Compound & Symmetry & System & Functional & Remark & Result \\
\hline
the reaction Ni(PF3)4(g) + SiH3CH3(g) → NiSi(s) + 4 PF3(g) + H2(g) + CH4(g) & - & - & ωB97M(2) with measured sublimation enthalpies and rev-vdW-DF2's formation energy of the solid & the same calculation in ωB97M-V missed its lab check & reaction enthalpy ΔH at T = 298 K 2.34 eV \\
low-density non-crystalline InGaZnO₄ (mass density 5.24 g/cm³) & - & O atom (bonded to 2 In and 1 Zn at 1.86 to 2.09 Å), defect-free, melt-quenched sample 4 & HSE06 on r²SCAN geometries & such values missed their lab check; a learned potential made the glass & ¹⁷O QCC (C_Q) -5.29 MHz \\
bare Cu(111) & - & N atom (bonded to 2 C and Si) of intact adsorbed SiH3(NiPr2), coverage 1.14 per nm² & RPBE ΔSCF on r²SCAN+rVV10 geometries & its lab check passed, but had no case like this; at best metastable, as a reacted form is lower & nitrogen 1s electron binding energy below the Fermi level after calibration against a single experimental peak 398.11 eV \\
P42/nmc-phase Hf₀.₅Zr₀.₅O₂ whose cation sites are 6.25% Lu and whose O sites are 1.56% vacant, the vacancies compensating the dopant & - & coherent with the (111) plane of the polar phase at -2% biaxial strain, in its own most stable orientation, one SQS supercell (Hf₁₅Zr₁₅Lu₂O₆₃) & r2SCAN & not checked against measurements; the tetragonal cell is distorted, and is tetragonal only on average & ε∞ (mean) 4.80 \\
pristine α-Al₂O₃(0001) & - & Cl atom (bonded to Hf, and to Al of the surface; Cl-Hf 2.59 Å, Cl-surface Al 2.27 Å; one of 2 alike) of intact adsorbed HfCl4, 0.73 nm⁻² coverage & HSE06 ΔSCF on r²SCAN+rVV10 geometries & not checked against measurements; at best metastable, as a reacted form is lower & Cl 2p3/2 binding energy shift relative to Cl bonded to Hf in gas-phase HfCl₄ -1.52 eV \\
gas-phase dissociative ionization e⁻ + Pd(allyl)(NH2) → Pd(allyl)⁺ + NH2 + 2 e⁻ & - & - & r²SCAN-D4//ωB97X-D3(BJ) & not checked against measurements & 0 K thermochemical threshold energy 9.40 eV \\
wurtzite GaN & P63mc & interstitial Ga, net spin 1 μB at charge +2 and 0 μB at charge +1 & r2SCAN & such energies were too low in their lab check & vertical emission energy for radiative electron capture at charge state +2 0.09 eV; vertical photoionisation energy for electron release from charge state +1 1.76 eV; vertical photoluminescence energy for hole capture at charge +1 0.61 eV; vertical hole photoionization energy of the defect in charge state +2 2.27 eV \\
gaseous InMe(CF3) & - & name: methyl(trifluoromethyl)indium & ωB97M-V without VV10//ωB97X-D3(BJ) & not checked against measurements & static isotropic electronic polarizability α_iso 11.2 Å3 \\
N_O in an amorphous-Al₂O₃ stack between TaN(001) electrodes carrying 4.8×10¹⁴ additional O per cm² & - & 2.1 Å from the outermost electrode layer at interface 1, site with 2 Al + 1 Ta nearest neighbours, areal density 8.0×10¹³ cm⁻² & HSE06 & one site in one model; only its sign was checked against measurements & electron barrier shift (positive for an increase in effective work function) 0.05 eV \\
first transition state in the aqueous oxidation of the Si-Si bond of SiH2(OH)-SiH2F (a cluster model of silicon) by HO2⁻ & - & 3 further explicit waters, etchant at 1 mol/L, multistep oxidation; at this point: Si-O forms and 2 H transfers & ωB97M-V/SMD//B3LYP-D4 & - & Wiberg bond index of the Si–Si bond to the leaving group 0.92; intrinsic atomic orbital (IAO) charge on the Si center 0.78 e; IAO charge q(Si) of the leaving atom 0.84 e \\
the reaction CHNH2* → NH2* + CH* on Si-terminated NiSi2(111) & - & - & rev-vdW-DF2 & - & carbon-nitrogen distance in the activated complex (bond being broken) 2.21 Å; magnitude of the TS imaginary frequency with the slab atoms held fixed 334 1/cm; q_ads(TS), net Bader charge -1.37 e; zero-point vibrational energy correction to the forward reaction barrier -0.10 eV \\
gaseous TiCl2Br & - & name: bromodichlorotitanium & CCSD(T)//ωB97X-D3(BJ) & not checked against measurements & vertical electron affinity 1.68 eV; AEA 2.05 eV; vertical photodetachment energy of the anion 2.55 eV \\
pristine Al(111) & - & surface Al atom (bonded to 6 Al, and to N of the adsorbate; 0.6 Å above the adsorbate-free surface's top heavy atom; one of 2 alike) beside intact adsorbed Hf(NMe2)4, 0.91 nm⁻² coverage & RPBE ΔSCF on r²SCAN+rVV10 geometries & its lab check passed, but had no case like this & aluminum 2p3/2 electron binding energy below the Fermi level after calibration against a single experimental peak 72.97 eV; ΔBE(Al 2p3/2) vs. the substrate peak 0.33 eV \\
interstitial H in amorphous In-Sn-Zn oxide (In:Sn:Zn = 1:1:1) & - & charge -1, with H bonded to Sn at 1.72 Å, In at 2.40 Å, and 2.34 Å from the nearest O & r2SCAN & a learned potential made the glass; this method's wavenumbers just missed their lab check & largest harmonic wavenumber of the hydrogen vibrations 1850 1/cm; H Bader charge -0.37 e \\
a Ga dangling bond (backed by three As) with added OH near the interface of Al2O3 on In0.5Ga0.5As(110) & - & 0.8 Å into the In0.5Ga0.5As from interface 2, the lower (110) face of In0.5Ga0.5As against Al2O3 & r2SCAN & one site in one model; the passivant also bonds to other atoms; this method missed its lab check & O-H bond length, charge state 0 0.992 Å; ωe of the O-H stretch, charge state 0 3217 1/cm; anharmonic oxygen-hydrogen stretching wavenumber, charge 0 2887 1/cm; harmonic O–deuterium stretch wavenumber, q = 0 2342 1/cm; anharmonic ν(O-D), q = 0 2170 1/cm \\
Mo–Br bond cleavage in adsorbed MoBr, leaving Mo* and Br*, on tetragonal MoSi₂(112) with Si termination & - & - & harmonic transition-state theory on rev-vdW-DF2 & this method missed its lab check on barriers & decadic logarithm of the forward rate coefficient in s⁻¹ at 200 °C 2.7; decadic logarithm of the forward rate coefficient in s⁻¹ at 300 °C 4.4; decadic logarithm of the forward rate coefficient in s⁻¹ at 400 °C 5.6; log10 kb (s⁻¹ per site, unit coverages) at 300 °C 10.4 \\
CH₂OH(ads) → HCHO(ads) + H(ads) on the W(110) surface & - & - & harmonic transition-state theory on RPBE//rev-vdW-DF2 & - & decadic logarithm of the forward rate coefficient in s⁻¹ at 200 °C 9.2; decadic logarithm of the forward rate coefficient in s⁻¹ at 300 °C 9.9; decadic logarithm of the forward rate coefficient in s⁻¹ at 400 °C 10.4; log10 kb (s⁻¹ per site, unit coverages) at 300 °C -1.2 \\
the gas-phase reaction MoH6 → MoH5 + H & - & - & a collision-limit estimate on ωB97M(2)//PBE0-D3(BJ) & not checked against measurements & log10 of an upper bound on the high-pressure rate constant in s⁻¹ at 200 °C -11.6; log10 of an upper bound on the high-pressure rate constant in s⁻¹ at 300 °C -6.5; log10 of an upper bound on the high-pressure rate constant in s⁻¹ at 400 °C -2.9 \\
MoCl₅/β-Si₃N₄(0001) with 6.0 NH₂ and 6.0 NH per nm² & - & non-dissociative adsorption, θ = 0.67 nm⁻² & r²SCAN+rVV10 & not checked against measurements; the gap nearly closes, so it's sensitive to the cell and method & E_ads (negative for stable adsorption) -1.50 eV \\
gaseous TiF(NH3) & - & name: amminefluorotitanium & PBE0-D3(BJ)//ωB97X-D3(BJ) & a ground state's spin is unsure & electronic energy difference E(doublet) − E(quartet) 0.23 eV \\
Si_Sn point defect in suspended monolayer 1T-SnS₂ & - & - & r²SCAN+rVV10 & a lower bound, as the guest's own compounds aren't counted; not checked against measurements & neutral dopant formation energy in Sn-rich conditions with diamond-structure Si as the dopant reference 0.04 eV; neutral dopant formation energy in S-rich conditions with diamond-structure Si as the dopant reference -1.34 eV \\
4H-SiC & P6₃mc & O-As pair (Oᵢ–As_Si), 4H polytype, charge 0, spin 1/2, on the quasi-cubic site of Si, about C1 symmetry, nucleus: Si with 4 C at 1.88 to 1.89 Å, 2.73 Å from the atom with the most spin & HSE06 & this charge is never the stable one; probably depends on the cell's size & net spin within the atom's Voronoi cell 0.055 electrons; s-orbital spin population in the atom's PAW sphere 0.003 electrons; p-orbital spin population in the atom's PAW sphere 0.005 electrons; integrated d spin density inside the atomic PAW sphere 0.011 electrons \\
organosilicate glass (SiCOH) with one methyl group to each Si (modelled as Si22C22O33H66) & - & one Ar atom, at one cell's lowest site, centred 2.87 Å from the nearest atom of the undisturbed glass, closest contact Ar to H 2.94 Å, at rest & r²SCAN+rVV10 & the glass is a bond-switching model & rigid-host harmonic ω_max of the guest 60 1/cm; 2nd highest harmonic frequency of the guest (host atoms fixed) 40 1/cm; 3rd highest harmonic normal-mode frequency of the gas species with the glass network fixed 40 1/cm \\
polar orthorhombic (Pca21) HfO₂ with La on 6.25% of the cation sites and compensating vacancies on 1.56% of the O sites & - & (111) film, in-plane biaxial strain -3%, a single quasi-random Hf₃₀La₂O₆₃ configuration & r²SCAN+rVV10 & not checked against measurements & unit-cell parameter a 5.198 Å; b lattice parameter 5.001 Å; c-axis lattice parameter 5.065 Å \\
wet-etch step in which NH₃ in water breaks the Si-F bond of SiF₃-F & - & 3 additional explicit water molecules, 1 M etchant, associative mechanism & ωB97M-V/SMD//B3LYP-D4 & this method missed its lab check & electronic energy of the fourth transition state relative to the separated reactants (Si-F breaks and 3 H transfers) -62.5 kJ/mol; ΔE_elec of the product complex vs. separated reactants -79.8 kJ mol⁻¹ \\
gas-phase ion-pair formation e⁻ + InH3(OMe2) → InH2(OMe2)⁺ + H⁻ + e⁻ & - & - & CCSD(T)//ωB97X-D3(BJ) & not checked against measurements & 0 K thermochemical threshold energy 7.97 eV \\
tetragonal (P42/nmc) ZrO2 with Tb on 6.25% of the cation sites and compensating vacancies on 1.56% of the O sites & - & stress-free, one quasi-random Zr30Tb2O63 cell & LDA & the same calculation in r2SCAN+rVV10 missed its lab check & mean static dielectric constant at fixed strain 35.9; smallest principal static relative permittivity, strain-clamped 23.8; intermediate principal value of the clamped static dielectric tensor 39.8; maximum principal value of the clamped static dielectric tensor (constant strain) 44.0 \\
non-crystalline In–Ga–Zn oxide with [In]:[Ga]:[Zn] = 2:1:3 & - & Zn atom (bonded to 5 O at 1.94 to 2.43 Å), defect-free, melt-quenched sample 1 & r2SCAN & such values missed their lab check; a learned potential made the glass & nuclear quadrupole coupling constant C_Q of ⁶⁷Zn -19.2 MHz; quadrupole asymmetry parameter η 0.56 \\
non-crystalline In–Ga–Zn oxide with [In]:[Ga]:[Zn] = 5:1:3 & - & O atom (bonded to 4 In; 2.73 Å from the defect) at interstitial H (charge -1; as a hydroxyl; nearest metals Zn at 2.4 Å, Ga at 2.5 Å, In at 2.6 Å, In at 2.7 Å and In at 2.8 Å) & r2SCAN & not checked against measurements; a learned potential made the glass; metals trap two of the electrons, and in HSE06 such forms are almost never as stable as charge +1; without the cell's charged background, about 0.2 eV higher per unit of positive charge; with the core hole its sign may differ & O 1s XPS binding energy shift (initial-state approximation) referenced to the mean of all O sites in the defect-free film 0.10 eV; O 1s binding energy shift in the initial-state approximation, relative to the same atom without the defect -0.14 eV \\
single W atom on freestanding 1T-PtS₂ monolayer with two S vacancies at nearest sites on opposite faces & - & at the top of the penetration barrier & r²SCAN+rVV10 & - & atom–sheet distance, measured from the sheet's mid-plane 0.32 Å; net Bader charge of W 1.55 e; μ_W (Hirshfeld) 0.00 μ_B; net magnetic moment (spin) 0 μ_B; nearest-neighbor W–Pt distance 2.33 Å; nearest-neighbor W–S distance 2.37 Å \\
gaseous Ti(NH2)3 & - & name: triamidotitanium & ωB97M-V//ωB97X-D3(BJ) & - & energy change of the cation on relaxation from the neutral geometry -0.28 eV \\
near-interface N vacancy in Al₂O₃/GaN(0001) & - & 1.5 Å deep in GaN, interface 1, Ga-face (0001) GaN/Al₂O₃ & r2SCAN & one site in one model; one charge is only metastable; the defect moves or rebonds away from this site; includes a wider rearrangement of the stack; the same calculation in HSE06 missed its lab check & Fermi level position above the GaN VBM where the stable charge state changes between +1 and 0 3.20 eV; Fermi level position above the GaN VBM where the stable charge state changes between +1 and -1 2.68 eV \\